First-principles data

When rhombohedral K₂TlAsCl₆ (R3) ((112̄0)-plane biaxial strain: -0.8%) is calculated with PBEsol, the energy relative to the unstrained cell is 0.263 meV/atom and the mean in-plane stress, positive in tension is -0.175 GPa.